* TaCoSb [F-43m]: GGA-PBE ρ 11.30 g/cc, signed distance to the hull of all other phases (positive above) 111 meV per atom, cohesive energy E$_{c}$ 5.40 eV/atom, DOS(E$_{F}$) 1.07 per eV per atom
* Na5I4Cl [Cmc21]: GGA-PBE volume 34.0 A^3/atom
* Br$_{2}$GeLa$_{2}$ [R$\bar{3}$m]: rev-vdW-DF2 ΔH$_{f}$ -1.54 eV/atom
* Mn$_{2}$O$_{5}$P [C2/c]: r²SCAN+U current spin polarization along the optimal direction 0.0 %, maximum altermagnetic spin splitting 0.00 eV, average altermagnetic spin splitting 0.000 eV, energy gain of the most stable altermagnetic configuration over the lowest non-altermagnetic one -0.2 meV per magnetic atom